r2SCAN run on hexagonal Al2Nb [No. 191] finished: density of states within about 0.2 eV of the Fermi energy = 0.597 states/eV per atom, mean Fermi velocity ⟨vF⟩ = 4.328 10⁵ m/s, orientationally averaged unscreened plasma frequency = 4.784 eV, free-carrier plasma energy in the ab plane = 4.688 eV, bare c-axis plasma frequency ωp,c = 4.972 eV, directionally averaged resistivity–mean free path product = 11.37 10⁻¹⁶ Ω m²
r2SCAN+D3(BJ) run on ScC2 [P6/mmm], on the lattice of ScB2 finished: density of states within about 0.2 eV of the Fermi energy = 0.466 states/eV per atom, mean Fermi velocity ⟨vF⟩ = 6.265 10⁵ m/s, orientationally averaged unscreened plasma frequency = 7.736 eV, free-carrier plasma energy in the ab plane = 8.546 eV, bare c-axis plasma frequency ωp,c = 5.784 eV, directionally averaged resistivity–mean free path product = 5.998 10⁻¹⁶ Ω m²
WC run on L12 Ag3Mg [No. 221], -0.8% biaxial strain in the (001) plane finished: density of states within about 0.2 eV of the Fermi energy = 0.271 states/eV per atom, mean Fermi velocity ⟨vF⟩ = 12.86 10⁵ m/s, average in-plane normal stress (+ tensile, − compressive) = -0.554 GPa
LDA run on L1₁-ordered CuPt (remark: doubtful) finished: density of states within about 0.2 eV of the Fermi energy = 0.395 states/eV per atom
WC run on CsCl-type CdLa finished: density of states within about 0.2 eV of the Fermi energy = 1.300 states/eV per atom, mean Fermi velocity ⟨vF⟩ = 3.353 10⁵ m/s
r2SCAN run on hexagonal close-packed Lu, +2% uniaxial strain along [0001] finished: density of states within about 0.2 eV of the Fermi energy = 1.729 states/eV per atom, mean Fermi velocity ⟨vF⟩ = 2.910 10⁵ m/s, orientationally averaged unscreened plasma frequency = 4.000 eV, free-carrier plasma energy in the ab plane = 3.263 eV, bare c-axis plasma frequency ωp,c = 5.168 eV, directionally averaged resistivity–mean free path product = 10.06 10⁻¹⁶ Ω m²
AM05 run on L12 Al3Sc [No. 221], +2.4% biaxial strain in the (111) plane finished: density of states within about 0.2 eV of the Fermi energy = 0.349 states/eV per atom, mean Fermi velocity ⟨vF⟩ = 6.697 10⁵ m/s, orientationally averaged unscreened plasma frequency = 5.662 eV, free-carrier plasma energy in the ab plane = 5.647 eV, bare c-axis plasma frequency ωp,c = 5.692 eV, directionally averaged resistivity–mean free path product = 13.01 10⁻¹⁶ Ω m²
PBEsol run on body-centered cubic Rb, at 6 GPa finished: density of states within about 0.2 eV of the Fermi energy = 0.921 states/eV per atom, mean Fermi velocity ⟨vF⟩ = 5.554 10⁵ m/s, orientationally averaged unscreened plasma frequency = 4.174 eV, directionally averaged resistivity–mean free path product = 16.45 10⁻¹⁶ Ω m²; vs experimental value: Rb (Im-3m) at ambient pressure: plasma energy 3.65 eV (from optical plasma edge, core polarisation neglected)
PBEsol run on Mo2RuCu [P4mm], on the lattice of Ti2RuCu finished: density of states within about 0.2 eV of the Fermi energy = 1.046 states/eV per atom, mean Fermi velocity ⟨vF⟩ = 2.499 10⁵ m/s, orientationally averaged unscreened plasma frequency = 4.066 eV, free-carrier plasma energy in the ab plane = 4.028 eV, bare c-axis plasma frequency ωp,c = 4.141 eV, directionally averaged resistivity–mean free path product = 9.750 10⁻¹⁶ Ω m²
WC run on AuGa2 [Fm-3m], at 5 GPa finished: density of states within about 0.2 eV of the Fermi energy = 0.285 states/eV per atom, mean Fermi velocity ⟨vF⟩ = 11.46 10⁵ m/s
revPBE run on hexagonal WC [P-6m2] finished: density of states within about 0.2 eV of the Fermi energy = 0.144 states/eV per atom, orientationally averaged unscreened plasma frequency = 3.076 eV, free-carrier plasma energy in the ab plane = 3.083 eV, bare c-axis plasma frequency ωp,c = 3.061 eV, directionally averaged resistivity–mean free path product = 27.65 10⁻¹⁶ Ω m², product of resistivity and electron mean free path in the ab plane = 26.39 10⁻¹⁶ Ω m²
r2SCAN run on orthorhombic AsAlNP [No. 25], on the lattice of GaAlNP finished: density of states within about 0.2 eV of the Fermi energy = 0.250 states/eV per atom, mean Fermi velocity ⟨vF⟩ = 6.420 10⁵ m/s, orientationally averaged unscreened plasma frequency = 4.597 eV, directionally averaged resistivity–mean free path product = 17.27 10⁻¹⁶ Ω m²